Calculated properties

CsTlGe2F6 (C2/c, No. 15) by r2SCAN -> formation energy -2.39 eV per atom
La8RuCu2 (C2/m) by r2SCAN -> formation energy -0.11 eV per atom
CaCuMg30O32 (P4/mmm, No. 123) by r2SCAN+U -> formation energy -2.96 eV per atom
Y8SnBi5 (I-4, No. 82) by r2SCAN+rVV10 -> formation energy -0.96 eV per atom
Sr2CuNpO6 (C2/m) by r2SCAN -> formation energy -2.75 eV per atom
Ni7Sn3 (C2/m) by r2SCAN -> formation energy -0.08 eV per atom
RbLaTiS4 (P21/m, No. 11) by r2SCAN+rVV10 -> formation energy -1.92 eV per atom
CsAgBi2O4 (C2/m, No. 12) by r2SCAN+rVV10 -> formation energy -1.16 eV per atom